Compound & Space group & Method & Result \\
\hline
YSbTe & Pnma & r²SCAN+rVV10 & field gradient Vzz (Y) -2.20 ×10²¹ V/m²; field gradient's asymmetry (Y) 0.55; field gradient Vzz (Sb) -38.4 ×10²¹ V/m²; field gradient's asymmetry (Sb) 0.16; quadrupole coupling size (Sb) 505 MHz; highest NQR line (Sb) 151 MHz \\
InAl$_4$Te$_7$ & Pmn2$_1$, no. 31 & r²SCAN+rVV10 & field gradient Vzz (In) -7.31 ×10²¹ V/m²; field gradient's asymmetry (In) 0.43; quadrupole coupling size (In) 136 MHz; highest NQR line (In) 22.4 MHz \\
Rb$_2$ScUSe$_4$ & P2/m, no. 10 & r²SCAN+rVV10 & field gradient Vzz (Sc) 0.74 ×10²¹ V/m²; field gradient's asymmetry (Sc) 0.74; quadrupole coupling size (Sc) 3.94 MHz; highest NQR line (Sc) 0.796 MHz \\
KYCdBr6 & P-31c & r²SCAN+rVV10 & field gradient Vzz (K) -0.183 ×10²¹ V/m²; field gradient's asymmetry (K) 0.00; quadrupole coupling size (K) 0.266 MHz; highest NQR line (K) 0.133 MHz; field gradient Vzz (Y) -0.045 ×10²¹ V/m²; field gradient's asymmetry (Y) 0.00 \\
Fe$_3$AlGe & R$\bar{3}$m, no. 166 & DFT (r2SCAN) & field gradient Vzz (Ge) -17.3 ×10²¹ V/m²; field gradient's asymmetry (Ge) 0.00; quadrupole coupling size (Ge) 81.9 MHz; highest NQR line (Ge) 13.6 MHz \\
Cm$_4$Zr$_3$TiO$_{14}$ & R$\bar{3}$m, no. 166 & DFT (r2SCAN) & field gradient Vzz (Zr) 12.5 ×10²¹ V/m²; field gradient's asymmetry (Zr) 0.00; quadrupole coupling size (Zr) 53.2 MHz; highest NQR line (Zr) 16.0 MHz; field gradient Vzz (Ti) 4.19 ×10²¹ V/m²; field gradient's asymmetry (Ti) 0.00 \\
Zr$_4$NbNi$_4$P$_4$ & I4/m, no. 87 & DFT (r2SCAN) & field gradient Vzz (Zr) -4.12 ×10²¹ V/m²; field gradient's asymmetry (Zr) 0.28; quadrupole coupling size (Zr) 17.5 MHz; highest NQR line (Zr) 5.17 MHz; field gradient Vzz (Nb) -5.14 ×10²¹ V/m²; field gradient's asymmetry (Nb) 0.00 \\
La$_2$AlSb$_4$ & P$\bar{4}$m2, no. 115 & r²SCAN+rVV10 & field gradient Vzz (La) -4.39 ×10²¹ V/m²; field gradient's asymmetry (La) 0.45; quadrupole coupling size (La) 21.8 MHz; highest NQR line (La) 4.58 MHz; field gradient Vzz (Al) -0.19 ×10²¹ V/m²; field gradient's asymmetry (Al) 0.00 \\